First-principles data

[PBEsol+D3(BJ)-ATM] rocksalt MgS, at 10 GPa: static dielectric constant = 10.7 [experiment: MgS (rock salt, Fm-3m) at ambient pressure: static permittivity 11]
[SCAN] GeSe (P63/mmc) (remark: doubtful: it includes the strain energy of another functional's geometry): formation energy = -0.09 eV/atom [experiment: GeSe (Pnma): formation enthalpy -50.3 kJ/mol, or -0.26066 eV/atom (298.15 K)]